According to BEEF-vdW, tetragonal NiRuSc$_{2}$ (P4/mmm) has a wavenumber of the lowest-lying optical phonon at the Brillouin zone centre (negative if imaginary) of 143.2 cm^-1.

At the PBEsol level, RbBaP (F-43m) shows a wavenumber of the lowest-lying optical phonon at the Brillouin zone centre (negative if imaginary) of 86.51 cm^-1 and an optical birefringence (extraordinary minus ordinary) of 0.000.